Calculated properties

formula, symmetry, system, method, atomic volume [A^3/atom]
hexagonal MoWN₂, #187, "biaxial ε∥ = -1%, (0001) plane", PBEsol, 9.9